DFT results

A Nb-for-Ta substitution in TiTaN₂ [No. 141] (an ordered alloy) was studied in r²SCAN (remark: not checked against measurements), where its solution energy of Nb relative to bulk Nb and bulk Ta equals -0.30 eV.

Ca in an interstitial position in c-silicon (charge 0, spin 1, about C3v symmetry, nucleus: Si with 4 Si at 2.35 to 2.36 Å, 5.97 Å from the atom with the most spin, mean of 6 alike) was studied in HSE06 (remark: probably depends on the cell's size; the isotropic part lacks core polarization), where its A_iso(²⁹Si) equals -10.4 MHz and its axial spin-dipolar term b of the ²⁹Si A-tensor (A∥ = a_iso + 2b) equals -0.20 MHz.

Nb in place of one Co atom in the top plane of the Co/Si-terminated CoSi2(110) surface was studied in BEEF-vdW on rescaled rev-vdW-DF2 geometries (remark: the same calculation in rev-vdW-DF2 missed its lab check on pure metals), where its substitution energy of Nb for Co relative to solid Nb and ferromagnetic bulk Co equals 1.00 eV.

Within r2SCAN with half a core hole, an O atom (neighbours Zn at 1.96 Å (which has 4 O), Zn at 1.98 Å (4 O), Zn at 2.03 Å (4 O), In at 2.20 Å (5 O); 2.44 Å from the defect) at an O vacancy (charge 0; the missing O was bonded to 2 In and 2 Zn; nearest metals In at 1.6 Å, In at 1.9 Å, Zn at 2.3 Å, Zn at 2.7 Å and Zn at 2.9 Å) in In-Ga-Zn oxide (amorphous, 5:1:6 metal atomic ratio) (1 eV broadening, energy scale calibrated to ZnO's measured peak) (remark: not checked against measurements; a learned potential made the glass) is found to have an O K-edge peak absorption cross section (single peak) of 1.43 Mb.

an O vacancy holding one H in amorphous In-Sn-Zn oxide (In:Sn:Zn = 4:1:1) (charge -1, with H bonded to In at 1.86 Å, In at 2.12 Å, and 2.53 Å from the nearest O) was studied in r²SCAN (remark: a learned potential made the glass; this method's wavenumbers just missed their lab check), where its ω_max of H (harmonic) equals 1450 1/cm and its QB(H) equals -0.49 e.

The reaction Si-C + H2S → Si-SH + H-C of one molecule with one Si-C bond in SiCO glass without hydrogen (carbon content 9 at.%, represented by Si₄₂C₁₀O₆₄) (at one 1.93 Å bond picked as typical, with the attacked Si bonded to 2 O and 2 C, and the leaving C to 4 Si at angles of 108°, 111° and 127° to the bond) was studied in PBE0-D3(BJ) on r2SCAN+rVV10 geometries (remark: barely checked against measurements; the glass is a bond-switching model; probably about 0.2 eV too low, to judge by coupled cluster on molecules), where its barrier height ΔE‡ relative to the infinitely separated molecule and glass equals 2.81 eV and its E_act with respect to the molecule's most favorable state next to the bond equals 3.29 eV.

Within ωB97X-D3(BJ), gaseous Ti(CF3)4⁻ (doublet, anion of: tetrakis(trifluoromethyl)titanium) is found to have a Hirshfeld partial charge on titanium of 0.38 e, a Hirshfeld charge on each trifluoromethyl ligand of -0.35 e, a net Hirshfeld spin population at the Ti site of 0.93 and a Hirshfeld spin population on each trifluoromethyl ligand of 0.02.

A Ga atom (bonded to 5 O; 3.66 Å from the defect) at an O vacancy holding one H (charge -1; as H on metal; the missing O was bonded to 2 In and 1 Zn; nearest metals In at 1.5 Å, In at 1.8 Å, Zn at 2.1 Å, Ga at 3.3 Å and Zn at 3.5 Å) in low-density a-InGaZnO₄ (ρ = 5.24 g/cm³) was studied in LAK on r2SCAN geometries (remark: such values missed their lab check; a learned potential made the glass; it may ionize in a larger cell; metals trap two of the electrons, and in HSE06 such forms are almost never as stable as charge +1), where its ⁷¹Ga quadrupolar coupling constant C_Q equals 14.0 MHz.

An O atom (neighbours Ga at 1.84 Å (which has 4 O), Zn at 1.98 Å (4 O), Zn at 2.01 Å (3 O); 2.67 Å from the defect) at an O vacancy holding two H (charge 0; as two H on metals; the missing O was bonded to 1 Ga and 2 Zn; nearest metals Ga at 1.8 Å, Zn at 2.0 Å, Zn at 2.1 Å, Zn at 2.8 Å and Zn at 3.7 Å) in amorphous GaZnO_x (Ga/Zn = 1/1) was studied in LAK ΔSCF on r2SCAN geometries (remark: not checked against measurements; a learned potential made the glass), where its O 1s core-level binding energy shift relative to the O average in the defect-free film equals -0.17 eV.

the reaction Rh(EtCp)(chd)* → Rh(cyclo[C(CHCH3)CHCHCHCH])(chd)* + H* on Rh(100) (chd: 1,3-cyclohexadiene) was studied in harmonic transition-state theory on rev-vdW-DF2 (remark: this method missed its lab check on barriers), where its log10(kf/s⁻¹) at 200 °C equals 10.9, its log10(kf/s⁻¹) at 300 °C equals 11.3, its log10(kf/s⁻¹) at 400 °C equals 11.5 and its log10 γ at 300 °C, γ = reaction probability per gas-surface collision equals 0.0.

an interstitial H atom near the interface of Si₃N₄ with GaN(1-100) (0.8 Å into the amorphous Si3N4 from interface 2, bonded to 1 N at charge +1, bonded to 1 Ga + 1 Si at charge -1) was studied in HSE06 (remark: one site in one model; a metastable level; this method missed its lab check), where its trap energy ET − EV for the 0/-1 transition, with respect to the GaN valence band equals 1.71 eV, its depth of the (0/-1) level below the GaN conduction band minimum equals 1.51 eV, its E(0/-1) − EV, with EV of amorphous Si₃N₄ equals 0.70 eV and its conduction band minimum of amorphous Si₃N₄ minus the (0/-1) charge transition level equals 3.74 eV.

The reaction La-O + NH3 → La-NH2 + H-O of one molecule with one La-O bond in amorphous La2Hf2O7 (at one 2.55 Å bond picked as typical, with the attacked La bonded to 8 O, and the leaving O to 1 Hf and 3 La at angles of 101°, 111° and 115° to the bond) was studied in rev-vdW-DF2 on r2SCAN+rVV10 geometries (remark: barely checked against measurements; a learned potential made the glass; other bonds change too; probably about 0.2 eV too low, to judge by coupled cluster on molecules; the search is unsure in glasses with a metal; the attacked bond doesn't fully break; a higher saddle may lie on the way), where its E_act with respect to the molecule's most favorable state next to the bond equals 0.15 eV.

Within optB88-vdW//rev-vdW-DF2, the reaction MoH2(cyclo[CCHCHCHCH])(Cp)* → MoH2(Cp)* + cyclo[CCHCHCHCH]* on Mo/N-terminated β-Mo2N(001) (remark: this method puts whole depositions too far uphill; an adsorbate's ring lies on the surface, and has nearly left its metal) is found to have a reaction energy E_rxn, non-interacting separate adsorbates of -0.31 eV.

A surface Hf atom (bonded to 6 O, and to O of the adsorbate; 2.0 Å below the adsorbate-free surface's top heavy atom) beside intact adsorbed acetylacetone (enol) on hydroxylated monoclinic HfO2(-111), with 2.3 terminal OH, 2.3 bridging OH and 2.3 H2O per nm² (coverage 0.76 per nm²) was studied in r2SCAN ΔSCF on r2SCAN+rVV10 geometries (remark: its lab check passed, but had no case like this; at best metastable, as a reacted form is lower; less sure for a transition metal in a compound), where its XPS chemical shift of Hf 4f7/2 from the substrate component equals 0.27 eV, its Hf 4f7/2 CLS in the initial-state approximation, relative to the substrate peak equals 0.18 eV and its final-state contribution to the Hf 4f7/2 core-level shift relative to the substrate peak equals 0.09 eV.

Within HSE06-D3(BJ)//r2SCAN+rVV10, the etch step *TiF + *O + HF(g) + H2O(g) → *TiF-F + *O-H + H2O(g) (HF splitting its H-F bond over TiF and O, with H2O as the proton's relay) on fluorine-terminated (110) face of rutile TiO₂ with 5.2 bridging and 5.2 singly coordinated F per nm² (1.15 nm² cell) (remark: not checked against measurements; an adsorbed atom ends beneath the surface; other bonds change too; sensitive to the slab's thickness; the surface is metastable, as it has a lower form) is found to have a ΔE_rxn (separated reactants → separated products, most favourable site found) of 0.33 eV.

the (10-10) face of beta-Si₃N₄, initially unpassivated, after 4.5 N per square nanometer are each substituted with 3 Br (1.32 nm² cell) was studied in r2SCAN+rVV10 (remark: a rebuilt layer, which a real surface needn't reach; from a provisional projection), where its mean ICOHP in the starting surface of the silicon–nitrogen back bonds that remain intact, surface Si subsequently bonded to 1 added Br equals -9.62 eV and its ⟨ICOHP⟩ of intact Si–N backbonds, after modification, surface Si with 1 added Br equals -7.98 eV.